Compound & Symmetry & System & Functional & Remark & Surface energy [J/m²] & experiment \\
\hline
Pb$_{2}$SeTe & R-3m & (11-20) face, 6.7 Å film & DFT (PBE) & doubtful: it includes the strain energy of another functional's geometry & 0.43 & - \\
CuAs$_{2}$ & Pnnm & (100) face, 4.7 Å film & PW91 & doubtful: it includes the strain energy of another functional's geometry & 0.90 & - \\
MoSi$_{3}$C$_{4}$ & P3m1 & (11-20) face, 7.8 Å film & vdW-DF-C09 & doubtful: it includes the strain energy of another functional's geometry & 2.82 & - \\
fluorite-type CuAl$_{2}$ & - & (110) face, 8.1 Å film & DFT (PBEsol) & - & 1.47 & - \\
zinc tin nitride & R3m & (11-20) face, 6.8 Å film & DFT (PBE) & - & 1.15 & - \\
rocksalt niobium carbide & - & (001) face, 17.9 Å film & r2SCAN meta-GGA & doubtful: it includes the strain energy of another functional's geometry & 1.43 & NbC (Fm-3m): mean surface energy 2.35 J/m² \\
SrB6 & Pm-3m & (110) surface, 8.9 Å film & PBE+D3(BJ) & doubtful: it includes the strain energy of another functional's geometry & 3.21 & - \\
Cd$_{3}$Se$_{2}$Te & P3m1 & (11-20) face, 4.4 Å film & PET-OMat-S (machine-learned potential) & - & 0.18 & - \\
diplatinum silicide & Pnma & (010) face, 5.5 Å film & WC & - & 1.95 & - \\
molybdenum mononitride & P6$_{3}$/mmc & (10-10) face, 9.8 Å film & PET-OMAD-S (machine-learned potential) & - & 1.81 & - \\
Zn3SSeTe (010) & Cm & 8.2 Å thin film & PET-MAD-S 1.6+D3(BJ) (machine-learned potential) & - & 0.54 & - \\
PtZrSi & Pnma & (010) face, 5.9 Å film & DFT (PBE) & - & 2.22 & - \\